molybdenum oxide tetrafluoride (space group P21/c) was studied in RPBE//rev-vdW-DF2 (remark: not checked against measurements; has imaginary modes), where its formation enthalpy at 298 K in the harmonic approximation, referenced to solid Mo, O2 gas at 1 bar and F2 gas at 1 bar equals -2.362 eV/atom.

γ-Ni31Si12 was studied in rev-vdW-DF2, where its ΔHf(298 K), harmonic approximation equals -0.475 eV/atom.

rhombohedral scandium trifluoride (space group R-3c) was studied in RPBE//rev-vdW-DF2 (remark: not checked against measurements; has imaginary modes), where its harmonic-phonon reaction enthalpy for formation from solid Sc and F2 gas (298 K, 1 bar) equals -3.851 eV/atom.

Ru4Si3 (space group Pnma) was studied in rev-vdW-DF2, where its ΔHf(298 K), harmonic approximation equals -0.491 eV/atom.

Ti5Si4 (space group P41212) was studied in r2SCAN+rVV10//rev-vdW-DF2, where its ΔHf(298 K), harmonic approximation equals -0.847 eV/atom.

Within rev-vdW-DF2, Sc7Cl12 (space group R-3) (remark: not checked against measurements; has imaginary modes; its phonons are doubtful; open d shells are described poorly without a U) is found to have a harmonic-phonon reaction enthalpy for formation from solid Sc and Cl2 gas (298 K, 1 bar) of -1.958 eV/atom.

Rh2Si (space group Pnma) was studied in r2SCAN+rVV10//rev-vdW-DF2, where its ΔHf(298 K), harmonic approximation equals -0.754 eV/atom.

Ta3P (space group P42/nbc) was studied in rev-vdW-DF2 (remark: not checked against measurements), where its ΔfH at T = 298 K, harmonic, referenced to Ta(s) + black P equals -0.600 eV/atom.

Within optB88-vdW//rev-vdW-DF2, rock salt zirconium mononitride (space group Fm-3m) (remark: not checked against measurements) is found to have a harmonic-phonon reaction enthalpy for formation from solid Zr and N2 gas (298 K, 1 bar) of -1.947 eV/atom.

hexagonal Laves phase zirconium dialuminide was studied in rev-vdW-DF2, where its ΔHf(298 K), harmonic approximation equals -0.537 eV/atom.

Within RPBE//rev-vdW-DF2, cubic ruthenium(VIII) oxide (remark: not checked against measurements) is found to have a harmonic-phonon reaction enthalpy for formation from solid Ru and O2 gas (298 K, 1 bar) of -0.620 eV/atom.

Within RPBE//rev-vdW-DF2, gamma-TiH (space group P42/mmc) (remark: not checked against measurements) is found to have a harmonic-phonon reaction enthalpy for formation from solid Ti and H2 gas (298 K, 1 bar) of -0.270 eV/atom.

tetragonal titanium dihydride was studied in optB88-vdW//rev-vdW-DF2 (remark: not checked against measurements), where its harmonic-phonon reaction enthalpy for formation from solid Ti and H2 gas (298 K, 1 bar) equals -0.489 eV/atom.

Nb5B6 (space group Cmmm) was studied in rev-vdW-DF2 (remark: not checked against measurements), where its ΔHf(298 K), harmonic approximation equals -0.805 eV/atom.

tetragonal dimolybdenum boride (space group I4/mcm) was studied in r2SCAN+rVV10//rev-vdW-DF2 (remark: not checked against measurements), where its ΔHf(298 K), harmonic approximation equals -0.347 eV/atom.

Within optB88-vdW//rev-vdW-DF2, Al2Ti (space group I41/amd) is found to have a ΔHf(298 K), harmonic approximation of -0.438 eV/atom.